{"formula": "FeCo₂", "sg": "C2/m", "case": "(110) facet, 3.4-Å-thick slab", "xc": "r2SCAN meta-GGA", "surface energy σ [J m-2]": 2.68}
{"formula": "silver selenate", "sg": "Fddd", "case": "(001) facet, 9.4-Å-thick slab", "xc": "BLYP+D3(BJ)", "remark": "doubtful: it includes the strain energy of another functional's geometry", "surface energy σ [J m-2]": 0.69}
{"formula": "Cu₃Al₅", "sg": "C2/m", "case": "(100) facet, 13.9-Å-thick slab", "xc": "PET-OMat-S (machine-learned potential)", "surface energy σ [J m-2]": 1.06}
{"formula": "Ti4IrAu", "sg": "P4/mmm", "case": "(110) surface, 4.3 Å film", "xc": "r²SCAN+SOC", "remark": "doubtful: it includes the strain energy of another functional's geometry", "surface energy σ [J m-2]": 2.08}
{"formula": "Hf₃IrAu₂Al₃", "sg": "P6̄2m", "case": "(101̄0) facet, 5.8-Å-thick slab", "xc": "r2SCAN meta-GGA", "surface energy σ [J m-2]": 2.08}
{"formula": "NaLiBe₂P₂", "sg": "P3̄m1", "case": "(112̄0) facet, 3.6-Å-thick slab", "xc": "DFT (PBEsol)", "surface energy σ [J m-2]": 0.68}
{"formula": "PtPd₂Cu", "sg": "Cmcm", "case": "(001) facet, 9.6-Å-thick slab", "xc": "DFT (PBEsol)", "surface energy σ [J m-2]": 1.96}
{"formula": "Ba₂PoMnO₆", "sg": "Fm3̄m", "case": "(110) facet, 8.7-Å-thick slab", "xc": "HSE12", "remark": "not the ground state; doubtful: it includes the strain energy of another functional's geometry", "surface energy σ [J m-2]": 1.15}
{"formula": "Ta₂RuSi₂", "sg": "C2/m", "case": "(001) facet, 7.9-Å-thick slab", "xc": "SevenNet-l3i5 (machine-learned potential)", "surface energy σ [J m-2]": 2.15}
{"formula": "Ca₄AuAgN₂", "sg": "Amm2", "case": "(010) facet, 7.0-Å-thick slab", "xc": "DFT (PBEsol)", "surface energy σ [J m-2]": 1.14}
{"formula": "BaRhBiO₆", "sg": "P312", "case": "(112̄0) facet, 5.4-Å-thick slab", "xc": "r2SCAN meta-GGA", "remark": "doubtful: it includes the strain energy of another functional's geometry", "surface energy σ [J m-2]": 0.71}
{"formula": "RuPtNi2", "sg": "P4/mmm", "case": "(110) surface, 11.2 Å film", "xc": "r2SCAN meta-GGA", "surface energy σ [J m-2]": 2.57}